First-principles data

Task: estimate the r2SCANh result for La2MoO6 [I41/acd].
Answer: net moment 0.0 μB/atom

Task: estimate the r2SCAN+rVV10 result for ZnGeAs$_2$ [P$\bar{4}$2c].
Answer: net moment 0.0 μB/atom

Q: What does r2SCAN+rVV10 give for SbSiSe$_3$ [R$\bar{3}$]?
A: The net moment is 0.0 μB/atom.

Q: What does r2SCAN give for YBO$_3$ [R$\bar{3}$c]?
A: The net moment is 0.0 μB/atom.

Q: What does r2SCAN+U give for Mg$_2$Ni$_3$O$_6$ [C2] (remark: the magnetic order is undecided)?
A: The net moment is 0.0 μB/atom.

Task: estimate the r2SCAN result for PrRe4B4 [P42/n] (remark: 4f moments left out).
Answer: net moment 0.0 μB/atom

Task: estimate the r2SCAN result for LuSc$_5$Au$_6$Sb$_8$ [I$\bar{4}$].
Answer: net moment 0.0 μB/atom

Q: What does r2SCAN give for LiVN2 [I-42d]?
A: The net moment is 0.0 μB/atom.